tetragonal Ta2SrCl12 [I-42d, No. 122] by r2SCAN+rVV10, under hydrostatic pressure → B (hydrostatic compression) 13 GPa
orthorhombic BiRaO2Br [Cmcm, No. 63] by r2SCAN+rVV10, under hydrostatic pressure → B (hydrostatic compression) 36 GPa